DFT results

the first intermediate in the aqueous cleavage of the Ge-O bond of Ge(OGeH3)2(OH)-OGeH3 (a cluster model of GeO2) by water, 3 further explicit waters, in pure water, associative path; at this point: adduct by ωB97M-V/SMD//B3LYP-D4 → Wiberg index of the scissile Ge–O bond to the leaving group 0.71, IAO partial charge of the central Ge 1.70 e, charge of the departing O atom in the intrinsic atomic orbital basis -0.92 e
zincblende GaP, gallium-site molybdenum (Mo<sub>Ga</sub>), net spin 2 μB at charge +1 and 1 μB at charge 0 by r2SCAN meta-GGA (remark: such values missed their lab check) → relaxation energy in charge state +1, from the equilibrium geometry of charge state 0 0.08 eV, Huang–Rhys factor S for relaxation in charge state +1 from the geometry of charge state 0 3.1, accepting-mode phonon energy ħΩ for charge state +1, along the +1/0 configuration coordinate 23 meV, relaxation energy in charge state 0, from the equilibrium geometry of charge state +1 0.08 eV, Huang–Rhys factor S for relaxation in charge state 0 from the geometry of charge state +1 3.1, accepting-mode phonon energy ħΩ for charge state 0, along the +1/0 configuration coordinate 23 meV
reaction Sc(acac)3* → Sc(CH3C(O)CHC(CH2)O)(acac)2* + H* on Al/Sc-terminated Al3Sc(111) precovered with 4.9 CH3 per nm², 2.03 nm² cell, acac: acetylacetonate by optB88-vdW//rev-vdW-DF2 (remark: the same calculation in rev-vdW-DF2 missed its lab check on clean surfaces' barriers) → E<sub>a</sub> from the adsorbed reactant 1.12 eV
RuF5 on the (0001) surface of ruthenium precovered with 11.8 hydrogen atoms per nm², 1.02 nm² cell by optB88-vdW//rev-vdW-DF2 (remark: the same calculation in rev-vdW-DF2 missed its lab check on clean surfaces) → adsorption energy E<sub>ads</sub> (negative = bound) -3.19 eV, ΔΔE_ads vs. clean surface (positive = weaker binding) 1.33 eV
bare (111)-oriented iridium surface, ordered monolayer of the sulfonic acid C18H38O3S (R-SO3H → RSO3* + ½ H2, R = octadecyl), 3.93 molecules per nm², 1 per cell by rev-vdW-DF2 (remark: not checked against measurements) → substrate work function before coating 5.78 eV
Sr(C<sub>4</sub>H<sub>5</sub>O<sub>6</sub>)(H<sub>2</sub>O)<sub>7</sub>⁺ (aq), dodecahedral, singlet, ligand bound by 1 carboxyl O, protonated at alcohol O ×2 and carboxyl O; ligand, in any protonation state: L-tartrate by B3LYP-D4/C-PCM with no outer waters → highest harmonic vibrational frequency 3854 1/cm
an In vacancy near the interface of pseudomorphic In0.5Ga0.5As on InP(001), 5.1 Å into the In0.5Ga0.5As from interface 1, at a site bonded to 4 As by r2SCAN meta-GGA (remark: one site in one model; a metastable level in HSE06; the defect moves or rebonds away from this site; the same calculation in HSE06 missed its lab check) → (+3/+2) charge transition level above the VBM of In<sub>0.5</sub>Ga<sub>0.5</sub>As 0.02 eV
molybdenite (MoS<sub>2</sub>) in P6<sub>3</sub>/mmc, No. 194, sulfur-site oxygen (O<sub>S</sub>), 2H polytype, at the measured lattice, charge 0, C3v symmetry, local vibrational mode: the 2nd highest of 3, 2-fold degenerate by r2SCAN meta-GGA (remark: may lie within the host's longitudinal optical band) → harmonic vibrational frequency 487 1/cm, harmonic frequency from the reduced set of displacements used to compare functionals 489 1/cm
GaN(10-10) with every surface Ga capped by one NH<sub>2</sub> and every surface N by one H, reaction N-H* + WF6 → N-WF5* + HF (first ligand exchange), 0.99 nm² cell by r²SCAN+rVV10 (remark: other bonds change too; charges from the smooth valence density) → net charge on the reacting N atom from Bader analysis of the transition state -1.36 e, net charge on the reacting H atom from Bader analysis of the transition state 0.60 e, net charge on the reacting W atom from Bader analysis of the transition state 3.18 e, net charge on the reacting F atom from Bader analysis of the transition state -0.73 e
charge-compensated La/Si co-doped polar orthorhombic HfO<sub>2</sub> (Pca2_1) with La on 12.5% and Si on 6.25% of cation sites and vacancies on 3.12% of O sites, stress-free, one quasi-random Hf26La4Si2O62 cell, lowest unconstrained path found for polarization reversal in 32 formula units by HSE06 on r²SCAN+rVV10 geometries → calculated band-gap energy (at the transition state) 5.46 eV
clean amorphous InGaZnO<sub>4</sub> after addition of HBr at 6.0 nm⁻², recoil ejection of Br from the surface, kick along the outward normal to the Br atom, which has 1 Br-Zn bond to the surface and is outermost, 1.16 nm² cell at 0 K by RPBE on r²SCAN geometries (remark: not checked against measurements; a learned potential made the glass) → unrelaxed binding energy of Br (cost of removal as a neutral atom, all atoms fixed) 3.42 eV
reaction Hf(MeCp)(NH)* → Hf(MeCp)* + NH* on Hf/N-terminated HfN(100) by optB88-vdW//rev-vdW-DF2 (remark: this method puts whole depositions too far uphill) → surface reaction energy ΔE, each adsorbate in its own cell 1.99 eV